First-principles data

At the PBEsol on r2SCAN geometries level, the single Shockley stacking fault (3,1) on (0001) in SiC in P63mc (4H polytype, Zhdanov numbers counted towards the Si face, under 3% tensile strain along the plane's normal, counting the work against that constant stress) (remark: not checked against measurements) shows a planar fault energy of 15.1 mJ/m². According to optB88-vdW//rev-vdW-DF2, the reaction SiI* → I* + Si* on Si-terminated MnP-type RhSi(011) (axes b < a < c) (remark: the same calculation in rev-vdW-DF2 missed its lab check) has an E_a from the adsorbed reactant of 0.15 eV.